| formula | system | functional | remark | shortest bond from adsorbate Si to surface N [Å] |
|---|---|---|---|---|
| SiCl4/TiN(100) adsorption system with a bare substrate | not dissociated, surface concentration 0.86E14 cm-2 | rev-vdW-DF2 | at best metastable, as a reacted form is lower in r2SCAN+rVV10 | 1.74 |